Calculated properties

With MACE-MPA-0 (machine-learned potential), we obtain for Ti2CoIrRh2 (P2/c) an enthalpy of formation of -0.59 eV atom⁻¹.